Calculations on an adsorbed iron cluster of 4 atoms on single-layer MoS2 (lowest form found, unreacted with the surface) with PBEsol (remark: the same calculation in r2SCAN+rVV10 missed its lab check) yield a binding energy per atom against isolated adatoms (positive if bound) of 0.75 eV, an energy per atom relative to the bulk metal of 2.03 eV and a binding energy per atom against free atoms (positive if bound) of 3.62 eV.
With r2SCAN+rVV10, we obtain for a 6-atom Pt cluster on Si(111), with one CH3 on each top Si atom (lowest form found, unreacted with the surface) (remark: this method missed its lab check; a larger cell may hold a lower, longer shape; includes a reaction with the surface; rests on an intact structure that is metastable against reacting with the surface) a binding energy per atom against isolated adatoms (positive if bound) of -0.55 eV and an energy to detach one atom as an isolated adatom of 0.23 eV.
With PBEsol, we obtain for Cu_5 on O-terminated TiN(111), O filling every site of the next N layer (lowest form found, unreacted with the surface) (remark: the same calculation in r2SCAN+rVV10 missed its lab check; an idealized termination) a binding energy per atom against isolated adatoms (positive if bound) of 0.59 eV, an energy to detach one atom as an isolated adatom of 0.64 eV, an energy per atom relative to the bulk metal of 1.48 eV, a binding energy per atom against free atoms (positive if bound) of 2.60 eV and an energy to split into adsorbed clusters of 3 and 2 atoms of 1.81 eV.
Calculations on 4-atom iridium nucleus on α-cristobalite SiO2(101) bearing 4.9 single (non-geminal) silanols per nm² (lowest form found, unreacted with the surface) with HSE06+D3(BJ)//r2SCAN+rVV10 (remark: the same calculation in r2SCAN+rVV10 missed its lab check; may include a change of the surface itself; rests on an intact structure that is metastable against reacting with the surface) yield a binding energy per atom against isolated adatoms (positive if bound) of 2.31 eV.